Ru(cyclo[CCHCHCHCH])Cp adsorbed on Al-terminated RuAl(100) was studied in RPBE//rev-vdW-DF2 (remark: the same calculation in rev-vdW-DF2 missed its lab check), where its formation energy (against Ru(s), CH4(g) and H2(g)) equals 12.50 eV. Within HISS, near-interface oxygen vacancy in a-SiO$_2$/a-InGaZnO$_4$ (1.2 Å into the amorphous InGaZnO4 from interface 2, at a site bonded to 3 In, Fermi level at the VBM of amorphous InGaZnO4, against O2 molecules) (remark: one site in one model; includes a wider rearrangement of the stack; not converged with the cell's size; a lower structure may be missing; not checked against measurements) is found to have a formation energy (charge +2) of -1.84 eV.